DFT (r2SCAN) predicts that Se₇Si₃Y₁₀ (C2/m) has a density of states at the Fermi level of 0.33 per eV per atom.

DFT (r2SCAN) predicts that Al₉Ca₃Zn₂ (Immm) has a density of states at the Fermi level of 0.31 per eV per atom.

DFT (r2SCAN) gives MgNTi₃ (Pm3̄m) a density of states at the Fermi level of 0.59 per eV per atom.

DFT (r2SCAN) predicts that AgGa₃ (Pmm2) has a density of states at the Fermi level of 0.28 per eV per atom.

DFT (r2SCAN) gives Ge₂La₃Pt₄ (C2/m) a density of states at the Fermi level of 0.57 per eV per atom.

DFT (r2SCAN) predicts that Ga₂La₅Pt (Pbam) has a density of states at the Fermi level of 1.08 per eV per atom.

DFT (r2SCAN) gives Rh2Si (Fm-3m) a density of states at the Fermi level of 0.58 per eV per atom.

r²SCAN+rVV10 gives RhSe₄V (Pmn2₁) a density of states at the Fermi level of 0.23 per eV per atom.